DFT results

Compound  System  Method  Remark  Result
Ir self-diffusion along the coincidence interface of Ir(111) with N-terminated TiN(111)  periodic interface cell with 16:13 surface cells, 13.9° between the lattices, TiN strain 0.8% × 0.8%  r2SCAN  this method missed its lab check; an idealized interface  V_Ir migration barrier along [-101] 1.86 eV; V_Ir migration barrier along [1-21] 1.86 eV; activation energy for Ir self-interstitial migration along [-101] 1.64 eV; activation energy for Ir self-interstitial migration along [1-21] 1.64 eV
Ir self-diffusion along the Σ5 (310)[001] symmetric tilt boundary in fcc Ir  -  r2SCAN  this method missed its lab check  V_Ir migration barrier along [001] 1.43 eV; V_Ir migration barrier along [1-30] 1.54 eV; activation energy for Ir self-interstitial migration along [001] 0.46 eV; activation energy for Ir self-interstitial migration along [1-30] 0.40 eV
Ir self-diffusion along the coincidence interface of Ir(111) with two sheets of graphene  supercell with 13:16 surface unit cells, rotation angle 13.9°, in-plane strains in graphene of -0.5% and -0.5%  rev-vdW-DF2  the same calculation in r2SCAN missed its lab check; an idealized interface  V_Ir migration barrier along [-101] 2.21 eV; V_Ir migration barrier along [1-21] 2.21 eV; activation energy for Ir self-interstitial migration along [-101] 0.79 eV; activation energy for Ir self-interstitial migration along [1-21] 0.79 eV